First-principles data

r²SCAN+rVV10 gives BiCuSnTe3 [P21/m] a bulk modulus of 30 GPa.
r2SCAN predicts that Ni5B2P [I4/mcm, no. 140] has a states at the Fermi level per eV per atom of its element (Ni 3d) of 0.49, a states at the Fermi level per eV per atom of its element (B 2p) of 0.26 and a states at the Fermi level per eV per atom of its element (P 3p) of 0.24.
r2SCAN predicts that AuPt4Fe [P4/mmm, no. 123] has a mean Bader charge (Fe) of 0.87 e, a mean Bader charge (Pt) of -0.23 e and a mean Bader charge (Au) of 0.05 e.
r2SCAN predicts that InCrVC [P-3m1, no. 164] has a states at the Fermi level of 0.29 per eV per atom.